Simulation summary

Q: What does r²SCAN+rVV10 give for MoO2Cl2 adsorbed on a full inhibitor layer of acetic acid (bound by AcOH + OH* → C2H3O2* + H2O; 4.1 per nm²), less one molecule per cell, on amorphous TiO2 with 4.1 OH/nm² (slab cell with a surface area of 1.46 nm²) (remark: one patch of a glass that a learned potential made)?
A: The shortest distance from the molecule's Cl to the surface's H is 2.23 Å, the shortest distance from the molecule's O to the surface's Ti is 2.14 Å, the shortest distance from the molecule's Mo to the surface's O is 2.05 Å, the height of the precursor's Mo above the undisturbed layer's top heavy atom is -0.4 Å and the net Bader charge of the adsorbed molecule is -0.13 e.

Q: What does r²SCAN+rVV10 give for the reaction Al(C2H5)* + 2 F* → Al vacancy + AlF2(C2H5)(g) at a top Al atom (originally bonded to 3 O and 3 F) on α-Al2O3(0001) slab with a fluorinated surface holding 15.3 F per nm² (A = 1.37 nm² per surface cell) (remark: not checked against measurements)?
A: The desorption energy of the etch product is 3.46 eV.

Task: estimate the PBE0-D3(BJ) on r²SCAN+rVV10 geometries result for the reaction Si-O + H2O → Si-OH + H-O of one molecule with one Si-O bond in regular-density glassy SiO2 (structure created by bond switching) (for cleavage of one 1.62 Å bond selected for a low transition-state energy, where the attacked Si has 4 O neighbors and the departing O has 2 Si neighbors, with an Si–O–Si angle of 122°) (remark: the glass is a bond-switching model).
Answer: calculated gap of the cell at Γ (before the molecule comes) 8.31 eV and calculated gap of the cell at Γ (with the molecule beside it, before it reacts) 8.02 eV

Task: estimate the r²SCAN+rVV10 result for interstitial B (B_i) in molybdenite (MoS2) (space group P63/mmc).
Answer: distance from the B atom to its nearest neighbour, S (charge +3) 1.97 Å, distance from the B atom to its nearest neighbour, S (charge +2) 1.92 Å, distance from the B atom to its nearest neighbour, S (charge -1) 1.71 Å and distance from the B atom to its nearest neighbour, S (charge -2) 1.72 Å

Task: estimate the ωB97M-V without VV10//ωB97X-D3(BJ) result for gaseous YF3 (name: yttrium trifluoride).
Answer: dipole moment 0.00 D

Q: What does PBE0-D3(BJ)//ωB97X-D3(BJ) give for the gas-phase dissociative electron attachment e⁻ + InMe3(PMe3) → InMe2(PMe3)⁻ + CH3 (remark: not checked against measurements)?
A: The thermochemical threshold energy at 0 K is 1.99 eV.

Task: estimate the HSE06-D3(BJ)//r²SCAN+rVV10 result for the reaction Al(NMe2)2* + F* → Al vacancy + AlF(NMe2)2(g) at a top Al atom (originally bonded to 4 F and 2 O) on AlOF (amorphous) (reconstructed surface, 1.39 nm² cell) (remark: not checked against measurements; one site of one small amorphous model).
Answer: desorption energy of the etch product 5.67 eV

Q: What does r²SCAN+rVV10 give for tetragonal P42/nmc Hf0.5Zr0.5O2 with Ce substituting 6.25% of the cations (film constrained in plane to the (111) net of the polar phase, biaxially strained by +3%, own lowest-energy orientation, alloy modeled by one Hf15Zr15Ce2O64 SQS) (remark: not checked against measurements; the tetragonal cell is distorted, and is tetragonal only on average)?
A: The calculated band gap (counting any defect levels) is 2.42 eV.

Task: estimate the HSE06 result for interstitial O in β-Si3N4 (space group P63/m) (net spin 0 μB at charge 0 and 1 μB at charge -1) (remark: a lower electronic state was found; one charge is never the lowest (negative U); from an extrapolated curve; such barriers missed their lab check, and real ones can be far lower).
Answer: classical capture barrier from the configuration-coordinate curves (electron capture at charge 0) 0.04 eV, Marcus capture barrier (electron capture at charge 0) 0.00 eV and Marcus capture barrier (hole capture at charge -1) 0.05 eV

Task: estimate the r2SCAN result for thorium at the coherent Ir(111)//Ru(0001) interphase boundary (areal solute density 1/0.77 nm⁻², commensurate 1:1 surface cells, θ = 0°, ε(Ru) = 0.5%, 0.5%) (remark: not checked against measurements; an idealized interface, with no sites tried inside the Ru; the conductor would break within itself first).
Answer: free-surface segregation energy from a substitutional site in bulk Ir (negative if bound) (solute on the Ir fracture surface) -4.39 eV

Q: What does optB88-vdW//r²SCAN+rVV10 give for the reaction SiMe3(NMe2) → SiMe3* + NMe2* (SiMe3(NMe2) = (dimethylamino)trimethylsilane) on Ru(0001) with 1 ML of H in fcc hollow sites (slab cell with a surface area of 1.01 nm²) (remark: r2SCAN+rVV10 missed its lab check on barriers)?
A: The activation barrier (from the adsorbed state) is 2.31 eV and the transition-state energy (relative to the separated reactants) is 1.54 eV.

Task: estimate the optB88-vdW//rev-vdW-DF2 result for *SiHCl2 → *SiCl2 + *H over Rh(111) (remark: the same calculation in rev-vdW-DF2 missed its lab check; the saddle is mainly another motion than the bond's breaking).
Answer: activation barrier from the adsorbed reactant 0.21 eV

Q: What does r²SCAN+rVV10 give for a C atom (in C3H9Si; bonded to 3 H and Si; one of 3 alike) of the adsorbed product of the step N-H* + SiMe3(NMe2) → N-SiMe3* + HNMe2 on NH/TiN(111) (1 ML, bulk-continuation N sites) (areal coverage of 1.08 per square nanometer) (remark: an idealized termination; the product may have lower forms)?
A: The bond length C-H is 1.09 Å, the bond length C-Si is 1.89 Å and the height above the adsorbate-free surface's top heavy atom is 2.7 Å.

Task: estimate the r²SCAN+rVV10 result for La-doped polar orthorhombic Hf0.5Zr0.5O2 (Pca2₁) with La on 6.25% of cation sites and charge-compensating vacancies on 1.56% of O sites ((111) thin film, -2% epitaxial strain, one Hf15Zr15La2O63 SQS supercell, lowest unconstrained path found for ferroelectric switching of 32 f.u.) (remark: not checked against measurements).
Answer: switching barrier 39.4 meV per formula unit

Task: estimate the HSE06 result for substitutional N at the O site in a-InGaZnO with In:Ga:Zn = 2:3:1 (O site originally coordinated by two Ga at 1.95 and 2.12 Å and two In at 2.13 and 2.30 Å) (remark: a learned potential made the glass; not checked against measurements, and a related check on crystals missed; one site in one model).
Answer: transition level above valence band (+1/-1) 1.52 eV

Q: What does HSE06 ΔSCF on r²SCAN+rVV10 geometries give for a surface Hf atom (bonded to 6 O, and to O of the adsorbate; 2.0 Å below the adsorbate-free surface's top heavy atom) beside intact adsorbed hexafluoroacetylacetone (enol) on hydroxylated (-111) face of monoclinic-phase HfO2 bearing 2.3 terminal and 2.3 bridging OH groups per square nanometer (areal coverage of 0.76 per square nanometer) (remark: its lab check passed, but had no case like this; its calibration, in a metal, may not carry over; at best metastable, as a reacted form is lower; a bond of the surface opens; less sure for a transition metal in a compound)?
A: The core-level Hf 4f7/2 binding energy (from the vacuum level of the adsorbate-free surface, calibrated to one measured line) is 21.38 eV.

Q: What does RPBE give for N_i at the (111) twin boundary in MnP-type NiSi (solute coverage of one atom per 1.14 nm²) (remark: not checked against measurements; the cut leaves faces that lie above the crystal's plain ones)?
A: The Rice-Wang change in the work of separation per solute atom (negative if embrittling) (solute at its most stable site on either fracture surface) is -1.62 eV.

Q: What does LAK on r²SCAN geometries give for an In atom (bonded to 5 O at 2.07 to 2.20 Å) in amorphous InGaZnO4 cooled from the melt at 270 K/ps (pristine, quenched model 2) (remark: such values missed their lab check, which had only other elements; a learned potential made the glass)?
A: The quadrupole coupling C_Q of ¹¹⁵In is -185 MHz.

Q: What does a mean-field microkinetic model on optB88-vdW//rev-vdW-DF2 (worse than guessing on published processes) give for thermal ALD of Mo on Mo(111) from Mo((CH3)3CN)2(N(CH3)2)2, then O2, then H2 (doses: 10 Pa for 2 s then 100 Pa for 10 s then 100 Pa for 10 s, with 5 s purges) (remark: this model missed its lab check; the model has no sink for the precursor's carbon, so any that stays limits growth; saturation is unsure, as dense layers rebuild the surface; self-limited growth)?
A: The net Mo growth per cycle (400 °C) is 2.4 atoms/nm².

Q: What does r²SCAN-D4/SMD//B3LYP-D4 with 12 explicit outer waters give for the aqueous equilibrium [La(H2O)9]³⁺ + Cl⁻ ⇌ [LaCl(H2O)7]²⁺ + 2 H2O (remark: the same calculation in ωB97M-V/SMD missed its lab check; the method's mean absolute error on like measurements is 1.9 log units; a species may have a lower form)?
A: The log10 of the binding constant at 25 °C is -3.0.

Q: What does B2GP-PLYP-D3(BJ)//ωB97X-D3(BJ) give for the gas-phase dissociative ionization e⁻ + Ni(O)H → NiH⁺ + O + 2 e⁻ (remark: not checked against measurements; a ground state's spin is unsure)?
A: The thermochemical threshold energy at 0 K is 11.26 eV.

Task: estimate the a collision-limit estimate on r²SCAN-D4//PBE0-D3(BJ) result for the gas-phase reaction Ti(iBu)4 → Ti(iBu)3 + iBu (remark: not checked against measurements).
Answer: log10 of an upper bound on the high-pressure rate constant in s⁻¹ (200 °C) -6.4, log10 of an upper bound on the high-pressure rate constant in s⁻¹ (300 °C) -1.6 and log10 of an upper bound on the high-pressure rate constant in s⁻¹ (400 °C) 1.8

Task: estimate the r2SCAN result for a Zn atom (bonded to 4 O; 3.43 Å from the defect) at an O vacancy (charge 0; the missing O was bonded to 1 In and 2 Ga; nearest metals Ga at 1.4 Å, In at 1.7 Å, Ga at 2.9 Å, Zn at 3.3 Å and Ga at 3.4 Å) in a-InGaZnO (In:Ga:Zn = 1:2:1) (remark: not checked against measurements; a learned potential made the glass; with the core hole its sign may differ).
Answer: initial-state Zn 1s binding-energy shift (relative to its element's mean in the defect-free film) 0.22 eV and initial-state Zn 1s binding-energy shift (relative to the same atom without the defect) 0.08 eV

Q: What does dielectric-dependent range-separated hybrid r²SCAN give for Re on W's site in free-standing monolayer WSe2 (2H) under 2% biaxial compression?
A: The most stable charge with Fermi level in mid gap is 1 e, the highest stable charge is 1 e and the lowest stable charge is -1 e.